Simulation summary

Formula; Case; Theory; Remark; Indium-115 quadrupolar coupling C_Q [MHz]; η_Q
low-density a-InGaZnO4 (ρ = 4.75 g/cm³); "In atom (with a share of the trapped electrons; neighbours O at 2.15, 2.22, 2.23 and 2.23 Å; nearest metal Ga at 2.71 Å; 5.23 Å from the defect) at an O vacancy holding one H (charge -1; as H on metal; the missing O was bonded to 2 Ga and 1 Zn; nearest metals Zn at 1.7 Å, Ga at 1.7 Å, Ga at 2.9 Å, Ga at 3.5 Å and In at 3.8 Å)"; r2SCAN meta-GGA; "such values missed their lab check, which had only other elements; a learned potential made the glass; metals trap two of the electrons, and in HSE06 such forms are almost never as stable as charge +1; the sign means little, as η is near 1"; 118; 0.93